Relaxed structures from a DFT study of Ge on Ga's site at the Ga core of the 90° Shockley partial in GaAs (F-43m)

They can include metastable forms and reference structures, such as a clean host or a free molecule. Learned potentials proposed many of the starting structures, and made any amorphous part.

The defect in the dipole's cell (As288Ga287Ge, charge +1), relaxed in r2SCAN:
576
Lattice="19.6274 -19.6999 0.0151 21.968 19.6999 -0.0305 0 0 16.0337" pbc="T T T"
Ga 22.709 -15.987 0.019
As 15.677 -13.529 0.01
As 22.619 -13.534 0.008
Ga 17.998 -12.706 0.012
As 10.98 -10.251 0.022
As 17.968 -10.247 0.008
Ga 20.287 -9.431 0.007
As 20.324 -6.973 0.006
As 27.201 -6.992 -0.001
Ga 22.642 -6.153 0.002
Ga 29.505 -6.203 0.018
Ga 8.593 -6.12 0.017
Ga 15.705 -6.14 0
As 8.502 -3.657 0.018
As 22.765 -3.693 0
As 29.562 -3.745 0.012
Ga 3.808 -2.866 0.016
Ga 18.194 -2.867 0
Ga 25.084 -2.864 -0.007
As 18.534 -0.423 -0.001
Ga 1.108 0.419 0.014
As 35.442 2.828 0.003
As 7.627 2.89 -0.002
As 21.142 2.871 -0.005
As 14.359 2.997 -0.008
Ga 23.473 3.708 -0.007
Ga 37.753 3.714 -0.012
Ga 16.644 3.752 -0.001
As 30.6 6.106 0.03
As 16.71 6.185 0.005
As 23.582 6.163 -0.003
Ga 19.005 6.991 -0.003
Ga 25.911 6.976 0.001
Ga 32.937 6.959 0
As 12.133 9.41 -0.014
As 19.023 9.437 0.002
As 25.947 9.438 -0.002
Ga 14.43 10.204 0.025
Ga 21.32 10.265 -0.007
Ga 28.272 10.259 0.01
As 21.281 12.72 -0.011
As 28.245 12.726 -0.005
Ga 16.687 13.462 -0.01
Ga 23.583 13.544 -0.013
As 23.473 16 -0.024
Ga 18.847 16.798 -0.021
As 3.461 -0.412 0.068
Ga 7.904 0.421 0.063
Ga 30.585 3.62 0.085
As 14.404 12.642 0.068
Ga 31.872 -3.018 0.215
Ga 13.896 0.614 0.264
As 32.428 -0.627 0.725
Ga 11.651 0.615 1.294
As 34.722 -0.617 1.741
Ga 12.178 -6.052 1.942
As 12.242 -3.567 1.851
As 28.79 -0.476 1.948
Ga 24.327 0.426 1.932
As 10.97 2.929 1.896
Ga 8.701 7.014 1.948
As 16.979 -16.815 2.011
Ga 19.281 -15.982 2.017
As 19.168 -13.531 2.012
As 26.044 -13.503 1.991
Ga 14.469 -12.742 2.016
Ga 21.471 -12.71 2.012
As 14.465 -10.26 2.009
As 21.438 -10.257 2.007
As 28.306 -10.257 1.988
Ga 30.616 -9.509 2.001
Ga 9.815 -9.388 2.029
Ga 16.8 -9.431 2.014
Ga 23.741 -9.434 2.006
As 30.606 -7.082 2.007
As 16.841 -6.963 2.019
As 23.77 -6.983 2.004
As 9.827 -6.894 2.016
Ga 19.178 -6.151 2.012
Ga 26.074 -6.175 2
As 5.022 -3.671 2.027
As 19.307 -3.691 2.016
As 26.166 -3.719 1.997
Ga 35.105 -3.037 2.007
Ga 21.645 -2.859 2.001
Ga 28.47 -2.933 2.012
Ga 14.688 -2.808 1.977
As 21.972 -0.41 1.983
Ga 17.503 0.413 2.03
Ga 39.274 0.433 1.968
As 4.23 2.874 2.001
As 17.717 2.869 2.003
As 24.637 2.873 1.986
Ga 34.152 3.576 2.008
Ga 20.021 3.699 2.002
Ga 27.008 3.671 1.997
Ga 6.479 3.761 1.976
Ga 13.214 3.822 1.969
As 27.087 6.14 2
As 34.099 6.076 1.995
As 13.271 6.239 2.001
As 20.128 6.154 2.002
Ga 29.435 6.945 2.04
Ga 15.577 6.985 2.01
Ga 22.436 6.987 2.002
As 15.582 9.419 2.025
As 22.471 9.445 2
As 29.462 9.433 2.014
Ga 17.872 10.24 2.007
Ga 24.785 10.271 2.001
As 17.832 12.688 2.006
As 24.759 12.732 1.995
Ga 20.116 13.524 1.995
Ga 27.076 13.567 2.002
As 20.005 15.978 1.982
Ga 22.284 16.817 1.98
As 21.964 19.275 1.98
Ga 32.89 -6.304 2.115
Ga 7.34 -2.796 2.067
As 15.212 -0.399 2.058
Ga 4.642 0.429 2.066
As 31.707 2.773 2.138
As 32.854 -3.873 2.239
As 7.024 -0.341 2.198
Ga 31.033 0.397 2.454
As 11.752 -0.362 3.622
Ga 11.188 -2.75 3.91
As 38.078 -0.429 3.912
Ga 27.645 0.405 3.903
Ga 35.692 0.416 3.878
Ga 9.855 3.804 3.925
As 9.847 6.233 3.94
As 20.434 -16.822 4.018
Ga 22.722 -15.99 4.023
As 15.674 -13.541 4.015
As 22.615 -13.541 4.015
Ga 17.997 -12.715 4.014
Ga 24.905 -12.718 4.01
As 10.98 -10.258 4.026
As 17.97 -10.257 4.013
As 24.865 -10.275 4.009
Ga 27.159 -9.477 3.997
Ga 13.303 -9.386 4.004
Ga 20.289 -9.438 4.011
As 20.328 -6.982 4.01
As 27.158 -7.045 4.005
As 13.323 -6.896 3.982
Ga 29.467 -6.335 4.011
Ga 22.642 -6.156 4.008
Ga 15.681 -6.108 4.019
Ga 8.67 -6.002 4.027
As 29.46 -3.92 4
As 36.237 -3.768 4.031
As 22.761 -3.7 4.003
As 15.779 -3.642 4.028
As 8.697 -3.492 4.032
Ga 3.781 -2.879 4.019
Ga 25.075 -2.877 3.998
Ga 18.163 -2.848 4.017
As 3.443 -0.423 4.017
As 25.346 -0.423 3.973
Ga 1.124 0.424 3.994
Ga 14.052 0.398 4.042
Ga 20.873 0.421 4.021
As 28.148 2.829 4.024
As 14.286 2.87 3.954
As 21.155 2.872 4.002
As 35.414 2.859 3.995
As 7.572 2.996 3.993
Ga 16.583 3.685 4
Ga 23.486 3.703 3.995
Ga 37.751 3.702 3.978
As 16.682 6.139 4.011
As 23.595 6.165 4
Ga 32.938 6.947 4.008
Ga 12.138 7.018 4.002
Ga 18.982 6.961 4.005
Ga 25.925 6.988 4.001
As 12.129 9.443 4.009
As 19.011 9.413 4.006
As 25.969 9.458 4
Ga 14.44 10.194 4.037
Ga 21.308 10.25 4.004
Ga 28.299 10.3 4.01
As 21.271 12.706 4
As 28.305 12.785 3.999
Ga 16.688 13.481 4.018
Ga 23.571 13.531 3.996
As 23.454 15.986 3.986
Ga 18.851 16.819 3.98
As 18.523 -0.405 4.074
Ga 30.568 3.613 4.132
As 30.595 6.099 4.073
As 14.422 12.622 4.078
Ga 31.668 -3.045 4.243
Ga 8.067 0.608 4.294
As 31.153 -0.64 4.771
Ga 10.309 0.601 5.317
As 28.85 -0.624 5.762
As 34.776 -0.481 5.925
Ga 39.248 0.422 5.928
As 10.943 2.922 5.902
As 16.955 -16.823 6.016
Ga 19.265 -15.993 6.019
As 19.158 -13.539 6.022
As 26.044 -13.503 6.026
Ga 14.506 -12.699 6.018
Ga 21.465 -12.719 6.02
As 21.43 -10.265 6.018
As 28.308 -10.259 6
As 14.483 -10.231 6.005
Ga 30.61 -9.484 6.028
Ga 9.815 -9.392 6.03
Ga 16.815 -9.421 6.014
Ga 23.733 -9.447 6.013
As 30.603 -7.055 6.038
As 16.854 -6.962 6.009
As 23.756 -6.997 6.014
As 9.827 -6.899 6.029
Ga 19.188 -6.15 6.013
Ga 26.06 -6.205 6.011
Ga 12.174 -6.052 6.006
As 26.127 -3.759 6.011
As 4.998 -3.701 6.014
As 19.317 -3.695 6.008
As 12.229 -3.564 6.001
Ga 28.425 -3.029 5.986
Ga 21.654 -2.864 6.009
Ga 35.078 -2.945 6.017
Ga 7.302 -2.814 6.014
As 21.986 -0.417 6.018
Ga 24.305 0.438 5.998
As 4.229 2.88 6.013
As 17.696 2.865 6.01
As 24.619 2.883 6.008
Ga 13.234 3.715 5.966
Ga 20.015 3.688 6.003
Ga 26.975 3.699 6.001
Ga 34.232 3.692 6.037
Ga 6.49 3.76 6.015
As 20.123 6.147 6.008
As 13.258 6.163 5.989
As 27.076 6.16 6.013
As 34.153 6.155 6.01
Ga 8.708 7.004 5.96
Ga 15.557 6.959 6.016
Ga 22.434 6.976 6.004
Ga 29.419 6.973 6.049
As 15.575 9.4 6.038
As 22.468 9.434 6.006
As 29.456 9.451 6.022
Ga 17.869 10.22 6.011
Ga 24.783 10.256 6.004
As 17.839 12.666 6.01
As 24.75 12.716 5.999
Ga 20.116 13.529 6.002
Ga 27.064 13.544 5.996
As 20.005 15.987 5.989
Ga 22.286 16.826 5.989
As 21.975 19.286 5.965
Ga 32.899 -6.292 6.092
Ga 14.642 -2.781 6.054
As 6.745 -0.404 6.109
Ga 4.467 0.419 6.054
Ga 17.326 0.421 6.069
As 32.867 -3.858 6.172
As 14.93 -0.331 6.191
As 31.907 2.825 6.151
Ga 32.549 0.442 6.459
As 10.205 -0.39 7.628
Ga 10.819 -2.78 7.91
As 25.506 -0.422 7.938
Ga 27.899 0.418 7.897
Ga 35.927 0.392 7.881
Ga 9.877 3.781 7.916
As 20.424 -16.824 8.027
Ga 22.709 -15.989 8.019
As 15.677 -13.529 8.026
As 22.619 -13.536 8.024
Ga 17.997 -12.706 8.027
Ga 24.905 -12.688 8.02
As 10.98 -10.25 8.037
As 17.968 -10.247 8.024
As 24.88 -10.244 8.02
Ga 13.313 -9.414 8.014
Ga 20.287 -9.431 8.022
Ga 27.182 -9.439 8.004
As 20.324 -6.973 8.022
As 27.201 -6.992 8.016
As 13.354 -6.941 7.989
Ga 22.642 -6.153 8.019
Ga 29.505 -6.204 8.035
Ga 8.594 -6.118 8.035
Ga 15.704 -6.139 8.016
As 36.227 -3.796 8.004
As 8.505 -3.656 8.034
As 15.833 -3.683 8.009
As 22.765 -3.693 8.017
As 29.562 -3.746 8.029
Ga 3.809 -2.867 8.028
Ga 18.193 -2.866 8.016
Ga 25.084 -2.864 8.009
As 18.529 -0.422 8.018
As 38.223 -0.437 7.964
Ga 1.1 0.419 8.04
Ga 20.852 0.422 8.001
As 35.442 2.828 8.02
As 7.636 2.882 7.993
As 21.141 2.871 8.012
As 28.184 2.857 7.982
As 14.362 3.001 8.004
Ga 23.472 3.708 8.01
Ga 37.752 3.714 8.004
Ga 16.645 3.752 8.015
As 30.6 6.106 8.047
As 9.843 6.21 7.957
As 16.711 6.186 8.021
As 23.582 6.163 8.014
Ga 12.142 6.982 7.989
Ga 19.006 6.991 8.014
Ga 25.911 6.976 8.018
Ga 32.937 6.96 8.016
As 12.134 9.411 8.002
As 19.024 9.437 8.019
As 25.947 9.438 8.015
Ga 14.431 10.205 8.041
Ga 21.32 10.264 8.01
Ga 28.272 10.26 8.027
As 21.28 12.72 8.007
As 28.246 12.726 8.01
Ga 16.687 13.463 8.007
Ga 23.582 13.543 8.004
As 23.473 16 7.995
Ga 18.847 16.799 7.996
As 3.448 -0.415 8.094
Ga 7.93 0.413 8.07
Ga 30.585 3.62 8.101
As 14.404 12.643 8.084
Ga 31.872 -3.018 8.232
Ga 13.901 0.619 8.281
As 32.429 -0.627 8.741
Ga 11.651 0.619 9.296
As 34.722 -0.618 9.757
As 12.245 -3.569 9.865
Ga 24.327 0.427 9.948
As 10.975 2.933 9.899
As 16.977 -16.814 10.028
Ga 19.279 -15.98 10.031
As 19.165 -13.529 10.028
As 26.049 -13.522 10.014
Ga 14.469 -12.742 10.032
Ga 21.469 -12.708 10.024
As 14.465 -10.26 10.025
As 21.437 -10.256 10.023
As 28.304 -10.261 10.005
Ga 30.615 -9.512 10.017
Ga 9.816 -9.392 10.046
Ga 16.8 -9.431 10.03
Ga 23.74 -9.434 10.023
As 30.605 -7.085 10.024
As 16.841 -6.963 10.034
As 23.769 -6.983 10.022
As 9.831 -6.898 10.031
Ga 19.178 -6.151 10.028
Ga 26.074 -6.176 10.017
Ga 12.181 -6.054 9.96
As 5.027 -3.662 10.043
As 19.307 -3.691 10.032
As 26.166 -3.719 10.014
Ga 35.104 -3.037 10.024
Ga 21.645 -2.858 10.018
Ga 28.47 -2.934 10.029
Ga 14.691 -2.813 9.994
As 28.79 -0.476 9.965
As 21.972 -0.41 10
Ga 39.264 0.433 9.987
As 4.221 2.883 10.017
As 17.717 2.869 10.02
As 24.637 2.873 10.003
Ga 34.152 3.576 10.025
Ga 6.479 3.736 9.959
Ga 20.021 3.699 10.02
Ga 27.009 3.67 10.014
Ga 13.219 3.825 9.981
As 27.088 6.14 10.017
As 34.099 6.076 10.011
As 13.271 6.24 10.015
As 20.128 6.154 10.019
Ga 8.702 7.01 9.956
Ga 15.578 6.985 10.026
Ga 22.436 6.988 10.019
As 15.581 9.419 10.041
As 22.473 9.447 10.017
As 29.462 9.432 10.031
Ga 17.871 10.24 10.024
Ga 24.787 10.273 10.017
As 17.831 12.687 10.023
As 24.762 12.736 10.012
Ga 20.115 13.523 10.012
Ga 27.081 13.57 10.016
As 20.003 15.976 10
Ga 22.281 16.816 9.996
As 21.951 19.273 10
Ga 32.889 -6.305 10.131
Ga 7.359 -2.817 10.094
As 15.206 -0.401 10.079
Ga 4.609 0.444 10.092
Ga 17.5 0.413 10.052
Ga 29.435 6.944 10.057
As 7.017 -0.338 10.225
As 31.707 2.772 10.154
As 32.853 -3.874 10.256
Ga 31.033 0.397 10.47
As 11.739 -0.37 11.633
Ga 11.199 -2.765 11.928
As 38.071 -0.43 11.93
Ga 27.645 0.405 11.919
Ga 35.688 0.416 11.895
Ga 9.874 3.805 11.92
As 20.431 -16.819 12.034
Ga 22.715 -15.977 12.037
As 15.673 -13.541 12.031
As 22.611 -13.533 12.031
Ga 17.995 -12.715 12.031
Ga 24.904 -12.722 12.024
As 10.981 -10.261 12.043
As 17.97 -10.257 12.029
As 24.865 -10.277 12.024
Ga 27.159 -9.479 12.013
Ga 13.304 -9.389 12.021
Ga 20.288 -9.438 12.028
As 20.327 -6.982 12.026
As 27.158 -7.046 12.021
As 13.326 -6.899 11.999
Ga 29.467 -6.336 12.027
Ga 22.641 -6.155 12.023
Ga 15.684 -6.11 12.037
Ga 8.674 -6.022 12.045
As 29.459 -3.921 12.017
As 36.235 -3.77 12.048
As 22.761 -3.699 12.019
As 15.782 -3.644 12.045
As 8.712 -3.507 12.05
Ga 3.781 -2.881 12.036
Ga 25.075 -2.876 12.014
Ga 18.165 -2.849 12.034
As 3.425 -0.426 12.034
As 25.347 -0.423 11.989
Ga 1.107 0.427 12.01
Ga 20.875 0.421 12.038
As 28.148 2.829 12.041
As 14.285 2.87 11.969
As 21.155 2.872 12.02
As 35.412 2.858 12.012
As 7.574 3 12.022
Ga 16.585 3.685 12.018
Ga 23.487 3.704 12.012
Ga 37.749 3.702 11.994
As 16.681 6.138 12.028
As 9.84 6.231 11.956
As 23.596 6.165 12.017
Ga 32.939 6.945 12.025
Ga 12.137 7.012 12.018
Ga 18.982 6.961 12.022
Ga 25.926 6.988 12.018
As 12.126 9.438 12.026
As 19.011 9.413 12.023
As 25.969 9.459 12.017
Ga 21.309 10.25 12.021
Ga 28.299 10.298 12.027
As 21.271 12.706 12.016
As 28.305 12.785 12.016
Ga 16.686 13.479 12.035
Ga 23.572 13.531 12.013
As 23.453 15.986 12.003
Ga 18.848 16.818 11.996
As 18.525 -0.406 12.092
Ga 14.05 0.402 12.062
Ga 30.568 3.612 12.149
As 30.595 6.098 12.089
Ga 14.437 10.19 12.054
As 14.42 12.619 12.095
Ga 31.668 -3.045 12.26
Ge 8.09 0.614 12.297
As 31.153 -0.641 12.788
Ga 10.417 0.605 13.394
As 28.85 -0.624 13.778
As 34.775 -0.481 13.944
Ga 39.243 0.422 13.945
As 10.929 2.946 13.921
As 16.954 -16.823 14.033
Ga 19.264 -15.992 14.038
As 19.156 -13.538 14.039
As 26.044 -13.507 14.039
Ga 14.506 -12.7 14.036
Ga 21.462 -12.717 14.039
As 21.429 -10.264 14.035
As 28.308 -10.262 14.017
As 14.484 -10.233 14.023
Ga 30.61 -9.486 14.046
Ga 9.817 -9.398 14.048
Ga 16.815 -9.422 14.032
Ga 23.731 -9.445 14.027
As 16.855 -6.963 14.026
As 23.755 -6.996 14.029
As 9.829 -6.905 14.048
Ga 19.189 -6.151 14.03
Ga 26.059 -6.205 14.027
Ga 12.177 -6.06 14.023
As 26.127 -3.758 14.027
As 5.003 -3.69 14.032
As 19.319 -3.697 14.025
As 12.236 -3.569 14.019
Ga 28.425 -3.028 14.002
Ga 21.655 -2.864 14.026
Ga 35.077 -2.945 14.034
Ga 7.319 -2.828 14.018
As 21.988 -0.418 14.034
Ga 24.307 0.438 14.014
As 4.217 2.893 14.03
As 17.697 2.865 14.028
As 24.62 2.883 14.025
Ga 13.245 3.712 13.985
Ga 20.016 3.689 14.021
Ga 26.976 3.699 14.018
As 20.124 6.148 14.025
As 13.253 6.159 14.008
As 27.076 6.16 14.03
As 34.153 6.154 14.028
Ga 8.708 7.002 13.981
Ga 15.555 6.956 14.033
Ga 22.436 6.977 14.021
As 22.47 9.436 14.023
As 29.456 9.45 14.039
Ga 17.868 10.218 14.028
Ga 24.785 10.259 14.021
As 17.838 12.665 14.026
As 24.754 12.721 14.015
Ga 20.115 13.527 14.018
Ga 27.07 13.548 14.015
As 20.004 15.986 14.005
Ga 22.285 16.825 14.006
As 21.969 19.285 13.982
As 30.603 -7.056 14.055
Ga 32.898 -6.293 14.109
Ga 14.649 -2.782 14.071
As 6.748 -0.385 14.09
Ga 4.448 0.441 14.052
Ga 17.328 0.421 14.086
Ga 34.232 3.692 14.055
Ga 6.48 3.757 14.066
Ga 29.419 6.972 14.065
As 15.573 9.397 14.054
As 32.866 -3.859 14.189
As 14.93 -0.332 14.208
As 31.906 2.824 14.168
Ga 32.549 0.442 14.477
As 10.18 -0.4 15.656
Ga 10.821 -2.797 15.924
Ga 27.899 0.418 15.914
Ga 35.927 0.392 15.899
As 20.424 -16.824 16.043
Ga 24.902 -12.682 16.035
As 24.878 -10.239 16.032
Ga 13.314 -9.416 16.031
Ga 27.182 -9.439 16.022
As 13.356 -6.943 16.008
As 36.227 -3.796 16.021
As 15.834 -3.683 16.028
As 25.506 -0.422 15.955
As 38.223 -0.437 15.982
Ga 20.856 0.422 16.016
As 28.184 2.857 15.999
Ga 9.869 3.783 15.958
As 9.841 6.211 15.98
Ga 12.142 6.981 16.011
